formula, symmetry, system, theory, remark, result, experiment
TiCoNi2Al2, Amm2, -1.6% uniaxial strain along [010], r2SCAN meta-GGA, -, density of states N(E) averaged over approximately E_F ± 0.2 eV 0.560 states/eV per atom; total energy per atom referenced to zero strain 2.110 meV per atom; stress along the uniaxial loading direction (positive for tension) -3.441 GPa, -
Au3Mg, Pm-3m, -, r2SCAN meta-GGA, -, density of states N(E) averaged over approximately E_F ± 0.2 eV 0.305 states/eV per atom; average band velocity magnitude at E_F 11.21 10⁵ m/s, -
ZrWSe4, P2/m, -, rev-vdW-DF2, -, density of states N(E) averaged over approximately E_F ± 0.2 eV 0.547 states/eV per atom, -
ReSSe, P-3m1, -, DFT (PBE), -, density of states N(E) averaged over approximately E_F ± 0.2 eV 0.635 states/eV per atom, -
AgPd2AuSn2, P3m1, -, DFT (PBEsol), -, density of states N(E) averaged over approximately E_F ± 0.2 eV 0.333 states/eV per atom, -
Ni2SeS, P-6m2, +5.4% shear strain between [1-100] and [0001], RPBE, "doubtful: the average over energy may be far from the value at the Fermi level itself, and can even change the other way", density of states N(E) averaged over approximately E_F ± 0.2 eV 0.686 states/eV per atom, -
CdCoC2S6, R-3, -, optB88-vdW, -, density of states N(E) averaged over approximately E_F ± 0.2 eV 0.416 states/eV per atom; DOS spin polarization near E_F 86.91 %; largest atomic spin magnetic moment 0.644 μB, -
iron difluoride (FeF2), P4_2/mnm, -, DFT-LDA, not the ground state, density of states N(E) averaged over approximately E_F ± 0.2 eV 0.616 states/eV per atom; DOS spin polarization near E_F -100 %; largest atomic spin magnetic moment 3.396 μB, "ordered moment = 4 μB (for Fe, 23 K)"
HfC2, P6/mmm, -, DFT (PBE), -, density of states N(E) averaged over approximately E_F ± 0.2 eV 0.275 states/eV per atom; average band velocity magnitude at E_F 8.888 10⁵ m/s; Drude plasma energy ħω_p averaged over directions 8.087 eV; unscreened plasma energy in the basal plane 8.785 eV; intraband plasma energy for polarisation parallel to the c axis 6.468 eV; orientation-averaged ρλ product 7.397 10⁻¹⁶ Ω m², -
Sr2TiRuO6, P4/mmm, "+2.4% biaxial strain in the (001) plane, other dimensions held", r2SCAN meta-GGA, -, density of states N(E) averaged over approximately E_F ± 0.2 eV 0.153 states/eV per atom, -
NiAs-type PtSb, P63/mmc, -, DFT (PBEsol), -, density of states N(E) averaged over approximately E_F ± 0.2 eV 0.442 states/eV per atom; average band velocity magnitude at E_F 8.050 10⁵ m/s; temperature of fusion (T_fus) 1212 K, melting point = 1050 °C (incongruent)
TiMoS3Se, P3m1, -1% uniaxial strain along [11-20], r²SCAN+rVV10, "doubtful: the average over energy may be far from the value at the Fermi level itself, and can even change the other way", density of states N(E) averaged over approximately E_F ± 0.2 eV 0.113 states/eV per atom, -
RuNiGe2, P4/mmm, -, DFT (PBE), -, density of states N(E) averaged over approximately E_F ± 0.2 eV 0.550 states/eV per atom; average band velocity magnitude at E_F 3.998 10⁵ m/s, -
V2SnGe, Pmmm, -, DFT (PBEsol), -, density of states N(E) averaged over approximately E_F ± 0.2 eV 0.826 states/eV per atom; average band velocity magnitude at E_F 3.541 10⁵ m/s, -
VSSe, -, two-dimensional (2D) nanosheet, DFT (PBEsol), -, density of states N(E) averaged over approximately E_F ± 0.2 eV 0.520 states/eV per atom; DOS spin polarization near E_F -11.09 %; average in-plane Young's modulus Y_2D 89.11 N/m; largest atomic spin magnetic moment 0.730 μB, -
PdCd2Zn, Pmm2, -, DFT (PBE), -, density of states N(E) averaged over approximately E_F ± 0.2 eV 0.309 states/eV per atom; average band velocity magnitude at E_F 9.598 10⁵ m/s, -
HfRhGe, P-62m, -1% biaxial strain in the (0001) plane, r2SCAN meta-GGA, -, density of states N(E) averaged over approximately E_F ± 0.2 eV 0.528 states/eV per atom; ⟨σ_∥⟩ (tension positive) -2.522 GPa, -
SbTaSe4, P-6m2, -3% biaxial strain in the (0001) plane, DFT-LDA, -, density of states N(E) averaged over approximately E_F ± 0.2 eV 0.660 states/eV per atom, -
TiTaSiGe, Pmmm, -, rSCAN, -, density of states N(E) averaged over approximately E_F ± 0.2 eV 0.435 states/eV per atom, -
zinc blende SnGe, -, -, DFT (PBEsol), doubtful, density of states N(E) averaged over approximately E_F ± 0.2 eV 0.068 states/eV per atom, -
Hg2Sn2S3Te, Pmmm, -, BLYP, -, density of states N(E) averaged over approximately E_F ± 0.2 eV 0.276 states/eV per atom, -
Ge2Si3C3Sn2, R3m, -, DFT (PBE), -, density of states N(E) averaged over approximately E_F ± 0.2 eV 0.117 states/eV per atom, -
cobalt monotelluride (CoTe), -, two-dimensional (2D) nanosheet, DFT (PBEsol), doubtful, density of states N(E) averaged over approximately E_F ± 0.2 eV 1.178 states/eV per atom, -
ZrV2SSe5, P3m1, on the lattice of ZrSn2SSe5, PBE+D3(BJ), -, density of states N(E) averaged over approximately E_F ± 0.2 eV 0.690 states/eV per atom; DOS spin polarization near E_F 82.93 %; largest atomic spin magnetic moment 1.389 μB, -
CoCu, P6_3/mmc, -, DFT (PBEsol), -, density of states N(E) averaged over approximately E_F ± 0.2 eV 0.986 states/eV per atom; average band velocity magnitude at E_F 3.263 10⁵ m/s; DOS spin polarization near E_F -64.86 %; largest atomic spin magnetic moment 1.505 μB, -
MgGeP2, R-3m, -, r²SCAN+D3(BJ), -, density of states N(E) averaged over approximately E_F ± 0.2 eV 0.428 states/eV per atom; average band velocity magnitude at E_F 5.778 10⁵ m/s, -
FePdSi4, R-3m, -1.5% biaxial strain in the (0001) plane, r2SCAN meta-GGA, -, density of states N(E) averaged over approximately E_F ± 0.2 eV 0.279 states/eV per atom; total energy per atom referenced to zero strain 6.559 meV per atom; ⟨σ_∥⟩ (tension positive) -5.083 GPa, -
TaNbCo6, P4/mmm, -1.2% biaxial strain in the (100) plane, DFT (PBE), -, density of states N(E) averaged over approximately E_F ± 0.2 eV 1.006 states/eV per atom; total energy per atom referenced to zero strain 4.583 meV per atom; ⟨σ_∥⟩ (tension positive) -4.905 GPa, -
antiperovskite La3InN, -, +1.2% biaxial strain in the (001) plane, MS2, -, density of states N(E) averaged over approximately E_F ± 0.2 eV 0.487 states/eV per atom, -
WPF, P-6m2, -, LDA (VWN), -, density of states N(E) averaged over approximately E_F ± 0.2 eV 0.916 states/eV per atom, -
HfZrGe2N4, Pmm2, -, DFT (PBEsol), doubtful, density of states N(E) averaged over approximately E_F ± 0.2 eV 0.287 states/eV per atom, -
PtNiGeSi, Pmn2_1, +3% uniaxial strain along [010], DFT (PBE), -, density of states N(E) averaged over approximately E_F ± 0.2 eV 0.318 states/eV per atom; total energy per atom referenced to zero strain 3.998 meV per atom; stress along the uniaxial loading direction (positive for tension) 2.926 GPa, -